Computed values

Calculations on HfNiAg (I4mm) with r2SCAN yield a ΔEf of -0.21 eV per atom.
With r2SCAN, we obtain for the (01-12) surface of Cr3N2 (R-3c) a surface energy σ of 1.67 J/m^2.
Calculations on PrIrSb (#62) with r2SCAN yield a middle principal plasma frequency normalised by the highest of 0.62, an integrated solar absorptance A_sol of an optically flat surface of 51 %, a visible light transmittance of a film 200 nm thick of 0.00 %, a LSPR quality factor −ε′/ε″ (λ = 555 nm) of 0.00, a reflectance R at λ = 555 nm of 39 % and a ΔR between polarizations at 555 nm of 6 points.
With r2SCAN, we obtain for a NbMoB(061) slab (#63) a work function Φ of 4.48 eV.